DFT results

crystal  symmetry  method  remark  highest optical phonon frequency at Γ [cm-1]
cubic RhLiRb2F6  Fm-3m  PET-OMat-S+D3(BJ) (machine-learned potential)  without LO-TO splitting  509